{"formula": "4H-SiC", "sg": "P63mc", "case": "C on Si's site next to Ge on Si's site, 4H polytype, charge 0, on the Si site with 4 C at 1.89 to 1.90 Å and the Si site with 4 C at 1.88 to 1.89 Å, atom: Ge with 4 C at 1.94 to 2.00 Å, part of the defect", "xc": "r2SCAN ΔSCF", "remark": "such values missed their lab check", "core-level Ge 2p binding-energy shift (relative to Ge on Si's site at charge 0) [eV]": -0.04, "initial-state part of the Ge 2p shift (relative to Ge on Si's site at charge 0) [eV]": -0.02, "final-state (screening) part of the Ge 2p shift (relative to Ge on Si's site at charge 0) [eV]": -0.02}
{"formula": "antipolar Pbca ZrO2 co-doped with 3.12% La on the cation sublattice and 1.56% Cl on the anion sublattice", "case": "stress-free, one quasi-random Zr31LaO63Cl cell", "xc": "DFT (PBEsol)", "remark": "not checked against measurements", "shortest edge of the pseudocubic cell [Å]": 5.052, "middle edge of the pseudocubic cell [Å]": 5.103, "longest edge of the pseudocubic cell [Å]": 5.279}